{"formula": "Y₅As₃", "sg": "P-31m, No. 162", "case": "Si_As defect, 1 in 18", "xc": "PBEsol", "electronic DOS in a window of about ±0.4 eV centered on the Fermi energy [states/eV per atom]": 0.721}
{"formula": "TiWMoAl", "sg": "F-43m, No. 216", "case": "neutral V_W defect, 32-atom cell", "xc": "optB86b-vdW", "electronic DOS in a window of about ±0.4 eV centered on the Fermi energy [states/eV per atom]": 0.808}
{"formula": "Nb₂MoZn", "sg": "P4/mmm, No. 123", "xc": "PBEsol", "electronic DOS in a window of about ±0.4 eV centered on the Fermi energy [states/eV per atom]": 0.577}
{"formula": "Pt₆CuAgZn", "sg": "Fmm2, No. 42", "xc": "HSE06", "electronic DOS in a window of about ±0.4 eV centered on the Fermi energy [states/eV per atom]": 0.559, "formation energy referenced to the Fmmm phases of Pt₆Cu₂Zn and Pt₆Ag₂Zn [meV per atom]": 12.51}
{"formula": "Sr₂MgPd₃Ge₄", "sg": "C222, No. 21", "xc": "EV93", "electronic DOS in a window of about ±0.4 eV centered on the Fermi energy [states/eV per atom]": 0.476}
{"formula": "A15 Nb₃Ir", "case": "Bi_Nb defect, 1 in 24", "xc": "HSE06", "electronic DOS in a window of about ±0.4 eV centered on the Fermi energy [states/eV per atom]": 0.500}
{"formula": "TaMoSe₄", "sg": "Pmma, No. 51", "xc": "HISS", "electronic DOS in a window of about ±0.4 eV centered on the Fermi energy [states/eV per atom]": 0.356}
{"formula": "Mg₃Rh₂PdIn₃", "sg": "P-62m, No. 189", "xc": "optB88-vdW", "electronic DOS in a window of about ±0.4 eV centered on the Fermi energy [states/eV per atom]": 0.442}
{"formula": "Hf₂MoPtSi₂", "sg": "Pmc2₁, No. 26", "case": "Ge_Si defect (site 1 of 2), 1 in 8", "xc": "r²SCAN+SOC", "electronic DOS in a window of about ±0.4 eV centered on the Fermi energy [states/eV per atom]": 0.562}
{"formula": "CaNi₄Sn₂", "sg": "I4/mcm, No. 140", "xc": "HSE06", "electronic DOS in a window of about ±0.4 eV centered on the Fermi energy [states/eV per atom]": 0.379}
{"formula": "Sr₅Ga₂Al₃Sn", "sg": "P-6m2, No. 187", "case": "Zn_Ga defect, 1 in 6", "xc": "PBEsol", "electronic DOS in a window of about ±0.4 eV centered on the Fermi energy [states/eV per atom]": 0.404}
{"formula": "HfTa2Si2", "sg": "P4/mbm", "case": "neutral Hf vacancy, 30-atom cell", "xc": "HISS", "electronic DOS in a window of about ±0.4 eV centered on the Fermi energy [states/eV per atom]": 0.254}